Simulation summary

With r2SCAN+rVV10, we obtain for CaSnS₃ (P2₁/c) an energy above hull of 106 meV/atom, a cohesive energy of 4.18 eV/atom, a density of 3.29 g/cm³ and a formation energy with spin-orbit coupling of -1.198 eV/atom.